compound, space group, theory, density of states at the Fermi energy [per eV per atom]
La4PS3, Pm-3m, r²SCAN+rVV10, 0.45
Mg2Ta2Ir3 intermetallic, No. 166, r²SCAN, 0.31
Pt2Au3Zn4 intermetallic, No. 12, r²SCAN, 0.22
Y4PtTeS2, No. 10, r²SCAN, 0.61
Sr2Pd5As2, P4/mmm, r²SCAN, 0.40
La3PtSe2, Immm, r²SCAN+rVV10, 0.82
indium selenide (In5Se), No. 12, r²SCAN, 0.35
TaCo4Ir intermetallic, No. 216, r²SCAN, 0.87